First-principles data

Q: What does r2SCAN give for a Zn atom (bonded to 4 O; 3.75 Å from the defect) at interstitial H (charge +1; as a hydroxyl; nearest metals Zn at 2.3 Å, Ga at 2.5 Å, In at 2.7 Å, Zn at 2.8 Å and Ga at 3.0 Å) in amorphous mixed oxide of indium, gallium and zinc in the atomic proportions 1:2:1 (remark: not checked against measurements; a learned potential made the glass; includes a lasting rearrangement of the glass; without the cell's charged background, about 0.2 eV higher per unit of positive charge; with the core hole its sign may differ)?
A: The initial-state Zn 1s binding energy relative to the average for zinc in the defect-free film is -0.38 eV and the defect-induced initial-state shift in the Zn 1s binding energy of the same atom is -0.05 eV.

Task: estimate the r²SCAN ΔSCF on r²SCAN+rVV10 geometries result for a surface Si atom (bonded to 3 N, and to N of the adsorbate; 0.3 Å below the adsorbate-free surface's top heavy atom) beside reacted SiMe3(NMe2) (split into C4H11NSi (on N and Si), H (on N) and CH3 (on Si)) on bare β-Si3N4(0001) (coverage 0.67 per nm²) (remark: its lab check passed, but had no case like this; the surface is metastable, as it has a lower form; other products may be lower).
Answer: Si 2p3/2 core-level binding energy (CLBE, from the surface's pre-adsorption vacuum level, aligned to one measured peak) 107.97 eV, Si 2p3/2 core-level shift with respect to the substrate line 1.16 eV, initial-state contribution to the Si 2p3/2 core-level shift relative to the substrate peak 1.10 eV and ΔBE_final(Si 2p3/2) vs. substrate peak 0.06 eV

Task: estimate the DD-RSH-CAM result for Ca on Zr's site in PbZrO3 in Pbam.
Answer: Ca–O nearest-neighbour bond length for charge 0 2.26 angstrom, off-centre displacement of the Ca atom at charge 0 0.13 angstrom, Ca–O nearest-neighbour bond length for charge -2 2.22 angstrom and off-centre displacement of the Ca atom at charge -2 0.09 angstrom

Q: What does detailed balance with unit sticking on RPBE//rev-vdW-DF2 give for MoOBr_ads on molybdenum (321) (remark: the same calculation in rev-vdW-DF2 missed its lab check on binding energies; some starts fell apart, so it may be short-lived)?
A: The desorption rate constant at 200 °C, log10(k/s⁻¹) is -39.6, the desorption rate constant at 300 °C, log10(k/s⁻¹) is -29.5 and the desorption rate constant at 400 °C, log10(k/s⁻¹) is -22.4.

Q: What does rev-vdW-DF2 give for an ordered monolayer of the carboxylic acid C12H24O2 (R-COOH → RCOO* + H*, R = undecyl, H* on a surface anion) on bare Cu2O(111) (3.23 molecules per nm², 1 per cell) (remark: this kind of calculation missed its lab check; such tilts were far too large; a non-stoichiometric surface may be more stable; protons moved, so the layer isn't quite the equation's product; includes a rearrangement of the surface)?
A: The angle between the chain axis and the surface normal is 52 °.

Task: estimate the HSE06 ΔSCF on r²SCAN+rVV10 geometries result for an Al atom (in C4H10AlO; bonded to O and C, and to 2 O of the surface) of the adsorbed product of the step O-H* + AlMe2(OiPr) → O-AlMe(OiPr)* + CH4 on α-cristobalite SiO2(101) surface with 4.9 single silanol groups per nm² (θ = 0.61 nm⁻²) (remark: not checked against measurements; the product may have lower forms).
Answer: Al 2p3/2 core-level shift relative to Al bonded to O and 2 C in gas-phase AlMe2(OiPr) -0.01 eV

Task: estimate the r²SCAN+rVV10 result for HF on the hydroxylated (111) surface of cubic bixbyite Y2O3, 3.1 bridging OH nm⁻² (molecular adsorbate, areal density 0.52 nm⁻²) (remark: not checked against measurements; at best metastable, as a reacted form is lower in r2SCAN+rVV10; a bond of the surface opens).
Answer: adsorption energy, defined as E(adsorbate/surface) − E(surface) − E(free adsorbate) -0.59 eV

Task: estimate the harmonic transition-state theory on r²SCAN+rVV10//rev-vdW-DF2 result for CH3C(C)CHCC* dissociation into CH3C(C)CHC* and C* on Ru(0001) (remark: the same calculation in rev-vdW-DF2 missed its lab check on barriers).
Answer: log10 of the forward rate coefficient in s⁻¹ at 200 °C 0.1, log10 of the forward rate coefficient in s⁻¹ at 300 °C 2.4, log10 of the forward rate coefficient in s⁻¹ at 400 °C 4.0 and lg(k_rev/s⁻¹) at 300 °C, site-normalised, unit coverages -3.4

Q: What does HSE06+rVV10 on r²SCAN+rVV10 geometries give for one Ru atom on free-standing monolayer 1H-WS2 with a vacancy of one W and three of its S neighbours (cut from the upper face) (where it lands from above, in a periodic sheet of 77 atoms)?
A: The energy of the highest occupied state referenced to the atom-side vacuum level is -5.87 eV and the E_LUMO − E_vac (atom side) is -5.03 eV.

Task: estimate the r²SCAN (VASP) result for interstitial Pd at the extrinsic stacking fault on (111) in Si in Fd-3m (charge 0) (remark: not checked against measurements).
Answer: E_seg at the lowest-energy site in or beside the fault (negative means bound) -0.060 eV

Q: What does HSE06//r²SCAN+rVV10 give for the removal of one surface atom as H2O(g) on previously adsorbate-free noncrystalline InGaZnO4 surface carrying 3.4 hydrogen adatoms per square nanometer (periodic surface cell, 1.16 nm² in area) (remark: not checked against measurements; a rebuilt layer, which a real surface needn't reach; an upper bound; one patch of a glass that a learned potential made)?
A: The E_removal (easiest site found, any ligands from the surface) is 1.75 eV.

Task: estimate the r2SCAN result for an O vacancy near the interface of amorphous Al2O3 on bixbyite In2O3(001) (5.2 Å into the amorphous Al2O3 from interface 1, total charge +1, reaction: H in the O vacancy → the vacancy + H on a nearby anion) (remark: one path at one site in one model; may include a change elsewhere in the stack; the products have a lower arrangement; only H's modes are counted; not checked against measurements).
Answer: zero-point vibrational energy (ZPVE) correction to the forward barrier height, with H -0.090 eV, zero-point vibrational energy (ZPVE) correction to the forward barrier height, deuterium case -0.064 eV, zero-point contribution to the barrier of the back reaction with hydrogen -0.140 eV, zero-point energy correction to the reverse barrier for deuterium -0.099 eV, zero-point vibrational energy (ZPVE) correction to the energy of reaction, with H 0.050 eV and ΔZPE of reaction for D 0.035 eV